vdW-DF3-opt2 predicts that rock-salt lanthanum mononitride (#225) (at 6 gigapascals) has a theoretical band gap of 0.00 eV. LDA gives Y3PdNiCuSi3 (#174) (under biaxial strain of -2.4% in the (0001) plane) a density of states within about 0.2 eV of the Fermi level of 0.379 states/eV per atom. PET-OMAD-S (machine-learned potential) gives rhombohedral Lu6MoO12 (R-3) an elastic constant C44 of 53.41 GPa, a Poisson's ratio (Hill average) of 0.312, a longitudinal speed of sound in a polycrystal of 4.422 km/s, a transverse speed of sound in a polycrystal of 2.313 km/s and an elastic Debye temperature of 329.0 K. r2SCAN gives Sr2Mo2CP2 (#12) a density of states within about 0.2 eV of the Fermi level of 0.641 states/eV per atom. r²SCAN+D3(BJ) gives WNbSSe3 (#12) a density of 7.312 g/cm³, a mean distance to the nearest neighbour of 2.489 Å, a lattice constant a of 26.11 Å, a lattice constant b of 3.347 Å, a lattice constant c of 5.804 Å and a β of the conventional cell of 102.2 °. rev-vdW-DF2 gives MgCdSn4O6 (#6) a theoretical band gap of 0.41 eV. r²SCAN-L gives Ta2AlSe2 (#166) a density of states within about 0.2 eV of the Fermi level of 0.470 states/eV per atom. rSCAN gives RbNaMnH6 (#216) (at the lattice parameters of KNaMnH6) a mean electron effective mass of 1.96 electron masses.